{"formula": "WCl6 adsorbed on bare Rh(111)", "case": "coverage 1.01 per nm², intact", "xc": "r2SCAN+rVV10", "remark": "at best metastable, as a reacted form is lower in r2SCAN+rVV10", "net atoms-in-molecules (Bader) charge on the adsorbate [e]": -0.77, "adsorbate-induced work function change [eV]": 0.57}
{"formula": "HF/AlN(10-10)-(OH,H) with one OH on every top Al and one H on every top N", "case": "1.08 intact molecules per nm²", "xc": "r2SCAN+rVV10", "remark": "the surface is metastable, as it has a lower form", "net atoms-in-molecules (Bader) charge on the adsorbate [e]": -0.08, "vacuum level shift upon adsorption [eV]": 0.34}
{"formula": "O-precovered Ru(0001) (9.8 O per nm²) with adsorbed Ru(CO)2", "case": "A = 1.02 nm²", "xc": "rev-vdW-DF2", "net QTAIM charge on the adsorbate [e]": 0.55, "change in work function due to adsorption [eV]": -0.42, "largest harmonic frequency of the adsorbed species [cm⁻¹]": 2027}
{"formula": "SiClF adsorbed on Si-terminated IrSi(011) (axes b < a < c)", "xc": "rev-vdW-DF2", "net QTAIM charge on the adsorbate [e]": 0.62, "work function shift on adsorption at 1 adsorbate per 1.57 nm² [eV]": 0.19, "largest harmonic frequency of the adsorbed species [cm⁻¹]": 830}
{"formula": "TiBr on Si-precovered (8.8 nm⁻²), Si-terminated C54-TiSi2(111)", "case": "A = 1.36 nm²", "xc": "rev-vdW-DF2", "net QTAIM charge on the adsorbate [e]": 0.76, "change in work function due to adsorption [eV]": 0.24, "largest harmonic frequency of the adsorbed species [cm⁻¹]": 333}
{"formula": "adsorbed cyclo-C(C)CHCHCHCH on the (110) surface of molybdenum", "xc": "rev-vdW-DF2", "net QTAIM charge on the adsorbate [e]": -1.68, "work function shift on adsorption at 1 adsorbate per 1.12 nm² [eV]": -0.48, "largest harmonic frequency of the adsorbed species [cm⁻¹]": 3114}
{"formula": "HfCl4(ads) on bare β-phase Si3N4(10-10)", "case": "0.76 intact molecules per nm²", "xc": "r2SCAN+rVV10", "remark": "partly dissociated, with a bond stretched by over 18%; at best metastable, as a reacted form is lower in r2SCAN+rVV10", "net atoms-in-molecules (Bader) charge on the adsorbate [e]": -0.12, "vacuum level shift upon adsorption [eV]": -0.30}
{"formula": "CHCHCHC adsorbed on Co/Si-terminated CoSi(100)", "xc": "rev-vdW-DF2", "net QTAIM charge on the adsorbate [e]": -2.36, "work function shift on adsorption at 1 adsorbate per 1.17 nm² [eV]": -0.28, "largest harmonic frequency of the adsorbed species [cm⁻¹]": 3048}
{"formula": "Ti(OiPr)4 adsorbed on hydroxylated anatase TiO2(001), with 4.7 terminal OH per nm²", "case": "0.39 intact molecules per nm²", "xc": "r2SCAN+rVV10", "remark": "the real surface's reconstruction is left out", "net atoms-in-molecules (Bader) charge on the adsorbate [e]": 0.18, "vacuum level shift upon adsorption [eV]": -0.83}
{"formula": "surface-bound TaH3 on silicon-terminated TaSi2(10-12)", "xc": "rev-vdW-DF2", "remark": "the surface itself rearranges", "net QTAIM charge on the adsorbate [e]": -0.27, "work function shift on adsorption at 1 adsorbate per 1.53 nm² [eV]": 0.13, "largest harmonic frequency of the adsorbed species [cm⁻¹]": 1707}
{"formula": "SiMeCl3 adsorbed on TiN(111), with a full layer of NH in the places of the next N", "case": "coverage 1.08 per nm², intact", "xc": "r2SCAN+rVV10", "remark": "an idealized termination", "net atoms-in-molecules (Bader) charge on the adsorbate [e]": -0.01, "adsorbate-induced work function change [eV]": 0.35}
{"formula": "Al(N(CH3)2) adsorbed on Al/Co-terminated CoAl(110)", "xc": "rev-vdW-DF2", "net QTAIM charge on the adsorbate [e]": 0.87, "work function shift on adsorption at 1 adsorbate per 0.91 nm² [eV]": -0.50, "largest harmonic frequency of the adsorbed species [cm⁻¹]": 2983}
{"formula": "tBuOH adsorbed on fluorinated monoclinic HfO2(-111), with 18.3 F per nm²", "case": "0.76 intact molecules per nm²", "xc": "r2SCAN+rVV10", "remark": "the surface is metastable, as it has a lower form; a bond of the surface opens", "net atoms-in-molecules (Bader) charge on the adsorbate [e]": 0.11, "vacuum level shift upon adsorption [eV]": -0.74}
{"formula": "Ir(CH2CHCH2)2(CH2CHCH) adsorbed on the Ir(211) surface", "xc": "rev-vdW-DF2", "remark": "some starts fell apart, so it may be short-lived", "net QTAIM charge on the adsorbate [e]": -0.36, "work function shift on adsorption at 1 adsorbate per 1.82 nm² [eV]": -0.77, "largest harmonic frequency of the adsorbed species [cm⁻¹]": 3037}
{"formula": "HI adsorbed on Si(100)-(2×1), with one Cl on each dimer atom", "case": "coverage 0.85 per nm², intact", "xc": "r2SCAN+rVV10", "net atoms-in-molecules (Bader) charge on the adsorbate [e]": 0.01, "vacuum level shift upon adsorption [eV]": 0.12}
{"formula": "MeSO3H adsorbed on dried amorphous SiO2, with strained, exposed Si and 1.4 free OH per nm²", "case": "0.69 intact molecules per nm²", "xc": "r2SCAN+rVV10", "remark": "one small patch, and a learned potential made the glass; the surface is metastable, as it has a lower form; at best metastable, as a reacted form is lower in r2SCAN+rVV10", "net atoms-in-molecules (Bader) charge on the adsorbate [e]": -0.01, "vacuum level shift upon adsorption [eV]": -0.28}
{"formula": "Ta(NMe2)5 adsorbed on W(110), with half a layer of O in threefold hollows (2×1)", "case": "0.88 intact molecules per nm²", "xc": "r2SCAN+rVV10", "net atoms-in-molecules (Bader) charge on the adsorbate [e]": 0.15, "adsorbate-induced work function change [eV]": -1.33}
{"formula": "ethyl mercaptan (C2H5SH) on a bare (110)-oriented RuO2 substrate", "case": "0.85 intact molecules per nm²", "xc": "r2SCAN+rVV10", "remark": "the slab's magnetism is unchecked; the slab's magnetism is probably much exaggerated; at best metastable, as a reacted form is lower in r2SCAN+rVV10", "net atoms-in-molecules (Bader) charge on the adsorbate [e]": 0.27, "adsorbate-induced work function change [eV]": -0.89, "absolute value of the Hirshfeld magnetic moment on the adsorbate [Bohr magnetons]": 0.00}
{"formula": "CH2CHC adsorbed on N-terminated ε-TaN(10-11)", "xc": "rev-vdW-DF2", "net QTAIM charge on the adsorbate [e]": -1.53, "work function shift on adsorption at 1 adsorbate per 1.12 nm² [eV]": 0.19, "largest harmonic frequency of the adsorbed species [cm⁻¹]": 3052}
{"formula": "Ni(tmeda) adsorbed on Al/Ni-terminated NiAl(110)", "case": "tmeda: tetramethylethylenediamine", "xc": "rev-vdW-DF2", "net QTAIM charge on the adsorbate [e]": -0.06, "work function shift on adsorption at 1 adsorbate per 0.94 nm² [eV]": -1.99, "largest harmonic frequency of the adsorbed species [cm⁻¹]": 3032}
{"formula": "SiI4 on an initially clean (010) face of NiSi, orthorhombic Pnma cell, shortest axis b", "case": "0.89 intact molecules per nm²", "xc": "r2SCAN+rVV10", "remark": "partly dissociated, with a bond stretched by over 18%; the thin slab distorts; the surface is metastable, as it has a lower form; at best metastable, as a reacted form is lower in r2SCAN+rVV10", "net atoms-in-molecules (Bader) charge on the adsorbate [e]": -0.61, "adsorbate-induced work function change [eV]": -0.24}
{"formula": "SiHBr(ads) on Si-terminated WSi2(112), tetragonal phase", "xc": "rev-vdW-DF2", "remark": "the surface itself rearranges", "net QTAIM charge on the adsorbate [e]": 0.03, "work function shift on adsorption at 1 adsorbate per 1.24 nm² [eV]": 0.18, "largest harmonic frequency of the adsorbed species [cm⁻¹]": 2119}
{"formula": "CF2 adsorbed on the Co(0001) surface", "xc": "rev-vdW-DF2", "net QTAIM charge on the adsorbate [e]": -0.49, "work function shift on adsorption at 1 adsorbate per 0.85 nm² [eV]": 0.25, "largest harmonic frequency of the adsorbed species [cm⁻¹]": 969}
{"formula": "cyclo[CH(SiCl)CHCHCHCH] adsorbate on CsCl-type RuSi(110), Ru/Si-terminated", "xc": "rev-vdW-DF2", "net QTAIM charge on the adsorbate [e]": -0.02, "work function shift on adsorption at 1 adsorbate per 0.97 nm² [eV]": -0.49, "largest harmonic frequency of the adsorbed species [cm⁻¹]": 3102}
{"formula": "adsorbed NH2 on the Si-terminated (011) surface of MnP-type RhSi (axis convention b < a < c)", "xc": "rev-vdW-DF2", "net QTAIM charge on the adsorbate [e]": -0.72, "work function shift on adsorption at 1 adsorbate per 1.58 nm² [eV]": -0.21, "largest harmonic frequency of the adsorbed species [cm⁻¹]": 3552}
{"formula": "adsorbed ZrCl4 on clean RuAl(110)", "case": "1.00 intact molecules per nm²", "xc": "r2SCAN+rVV10", "net atoms-in-molecules (Bader) charge on the adsorbate [e]": -0.77, "adsorbate-induced work function change [eV]": 0.13}
{"formula": "thiophene adsorbed on Si0.5Ge0.5(100)-(2×1), with one H on each dimer atom", "case": "0.82 intact molecules per nm²", "xc": "r2SCAN+rVV10", "remark": "one random arrangement of the alloy", "net atoms-in-molecules (Bader) charge on the adsorbate [e]": 0.00, "vacuum level shift upon adsorption [eV]": -0.15}
{"formula": "HfCl4 adsorbed on hydroxylated wurtzite ZnO(10-10), with 3.0 terminal OH, 3.0 bridging OH and 3.0 H2O per nm²", "case": "coverage 0.75 per nm², intact", "xc": "r2SCAN+rVV10", "remark": "a bond of the surface opens", "net atoms-in-molecules (Bader) charge on the adsorbate [e]": -0.12, "vacuum level shift upon adsorption [eV]": 1.13}
{"formula": "Al(N(CH3)2)(Me-amd) adsorbed on Al/Ir-terminated IrAl(110)", "case": "Me-amd: N,N'-dimethylacetamidinate", "xc": "rev-vdW-DF2", "net QTAIM charge on the adsorbate [e]": 0.56, "work function shift on adsorption at 1 adsorbate per 1.79 nm² [eV]": -1.03, "largest harmonic frequency of the adsorbed species [cm⁻¹]": 3055}
{"formula": "H2O2 adsorbed on the fluorinated α-Al2O3(0001) surface with a bridging F density of 15.3 nm⁻²", "case": "0.73 intact molecules per nm²", "xc": "r2SCAN+rVV10", "net atoms-in-molecules (Bader) charge on the adsorbate [e]": 0.01, "vacuum level shift upon adsorption [eV]": 0.10}
{"formula": "MoNCl(ads) on β-Mo2N(001) (Mo/N-term.)", "xc": "rev-vdW-DF2", "net QTAIM charge on the adsorbate [e]": -0.82, "work function shift on adsorption at 1 adsorbate per 1.08 nm² [eV]": 0.37, "largest harmonic frequency of the adsorbed species [cm⁻¹]": 799}
{"formula": "Ru(EtCp)2 adsorbed on bare rutile SnO2(110)", "case": "0.78 intact molecules per nm²", "xc": "r2SCAN+rVV10", "net atoms-in-molecules (Bader) charge on the adsorbate [e]": 0.27, "vacuum level shift upon adsorption [eV]": -1.57}